{"formula": "FeNi4Pt", "sg": "C2/m, #12", "xc": "MACE-MPA-0 (machine-learned potential)", "bulk modulus [GPa]": 212}
{"formula": "Al4BAs4Sb", "sg": "R3m", "xc": "PET-MAD-S 1.6 (machine-learned potential)", "bulk modulus [GPa]": 70}
{"formula": "RhRu6Pt", "sg": "P-6m2", "case": "on the lattice of RhCo6Pt", "xc": "PET-OMat-S (machine-learned potential)", "bulk modulus [GPa]": 631}
{"formula": "PdPtTe4", "sg": "Pca21, #29", "xc": "MACE-MPA-0 (machine-learned potential)", "bulk modulus [GPa]": 66}
{"formula": "Mo4Nb3W", "sg": "P4/mmm, #123", "xc": "DFT (PBEsol)", "bulk modulus [GPa]": 248}
{"formula": "Fe2InO6Ta", "sg": "R3, #146", "xc": "PET-OMat-S (machine-learned potential)", "bulk modulus [GPa]": 158}
{"formula": "Cr7Pb", "sg": "I4/mmm", "case": "on the lattice of Cr7Ga", "xc": "r2SCAN meta-GGA", "remark": "doubtful", "bulk modulus [GPa]": 133}
{"formula": "Ga2LiSc2", "sg": "P4/mbm, #127", "xc": "r2SCAN meta-GGA", "bulk modulus [GPa]": 64}